DFT results

formula	symmetry	method	result
orthorhombic V2RuSi6	Fddd	DFT (r2SCAN)	theoretical band gap E_g 0.00 eV
tetragonal cobaltous sulfide	-	DFT (r2SCAN)	compression modulus 37 GPa
PtSnO	P-1	r2SCAN+rVV10	volume 15.0 Å³ per atom
trigonal elemental bismuth	P-3m1	r2SCAN+rVV10	ΔH_f 0.06 eV per atom